DFT results

Within GGA-PBEsol, Ge substituting for As (site 1 of 2) in Al4 As2 P1 Sb1 (space group No. 6) (x_Ge = 12.5%) is found to have a lattice constant a of 6.698 Å, a lattice constant b of 3.997 Å, a lattice constant c of 7.083 Å, a mean distance from the doped site to its 4 nearest neighbours of 2.439 Å and a change in volume per atom of -0.010 %.
Within HSE06@PBE, Al2 As2 Ga1 P1 (space group No. 44) is found to have a theoretical smallest direct gap of 2.308 eV.
a (0001)-oriented Mn3 Sn1 surface (space group No. 194) (8.5 Å thick film) was studied in GGA-PBEsol, where its surface energy equals 1.90 J/m2.
Within GGA-PBE, neutral Si on the Ta site (site 3 of 3) in C2 Si1 Ta1 (space group No. 156) (36 atoms/cell) is found to have a density of states within about 0.4 eV of the Fermi level of 0.286 states/eV per atom.
The neutral Al vacancy (11-fold site) in Al3 Pt2 (space group No. 164) (biaxially strained by -0.8% in the (0001) plane, cell of 30 atoms) was studied in GGA-PBE, where its density of states within about 0.4 eV of the Fermi level equals 0.257 states/eV per atom.
Measurements on PdSe2 (Pbca) find an electron affinity of 4.35 eV (nanostructure, 10.5 nm thick nanosheet). Within r²SCAN, the (001) surface of PdSe2 (space group Pa-3) (6.2 Å film) is found to have an electron affinity of 5.22 eV.
Within PBEsol+D3(BJ), the (010) surface of BiSeCl (space group Pnma) (8.3 Å film) is found to have an electron affinity of 3.63 eV.
A two-dimensional (2D) nanosheet of Cu1 O2 Sn1 (space group No. 99) (layer number N = 1) was studied in PBE+D3(BJ), where its work function equals 5.05 eV.
Within GGA-PBEsol, the (010) surface of LaTaO4 (space group P2/c) (11.3 Å film) is found to have a theoretical smallest direct gap of 3.892 eV.
Within DFT-LDA, the neutral N vacancy (site 8 of 8) in Ge1 N8 Si2 Sn3 (space group No. 6) (28 atoms/cell) is found to have a theoretical widest gap near the Fermi level of 0.646 eV and a theoretical gap between filled and empty levels of 0.000 eV.
A two-dimensional (2D) nanosheet of C2 Co1 N2 S2 (space group No. 12) (layer number N = 1) was studied in HSEsol, where its magnetic moment equals 0.14 μB/atom.
Within GGA-PBE, W substituting for Nb (site 2 of 2) in KBa2Nb3O9 (space group P-3m1) (16.7% W) is found to have a density of states within about 0.4 eV of the Fermi level of 0.219 states/eV per atom.
a (010)-oriented Cu2 In1 O4 Sc1 surface (space group No. 12) (4.9 Å thick film) was studied in GGA-PBEsol, where its ionization potential equals 4.41 eV.
Pt1 Se4 Ti1 (space group No. 164) was studied in rev-vdW-DF2, where its density of states within about 0.4 eV of the Fermi level equals 0.312 states/eV per atom.
Within GGA-PBEsol, a neutral Bi interstitial in bismuth oxysulfide (Bi<sub>2</sub>O<sub>2</sub>S) (space group No. 164) (30 atoms/cell) is found to have a largest shift of a host atom of 2.664 Å.
Within DFT-LDA, Ge6 S2 Se4 Sn3 Te3 (space group No. 8) (remark: doubtful) is found to have an electron effective mass of 0.31 m_e.